With LAK, we obtain for Cd2SiGeN4 (P2221) (2 + 2 superlattice) a V/N of 12.9 A^3/atom.